DFT results

At the RPA@r2SCAN level, rock salt cesium bromide shows a total energy with respect to the CsCl structure type of 12.16 meV atom⁻¹.